First-principles data

compound; space group; theory; orientationally averaged effective hole mass (harmonic average) [m_e]; largest on-site spin moment [μ_B]
ZnMn2SnO6; R3; r2SCAN meta-GGA; 0.664; 4.077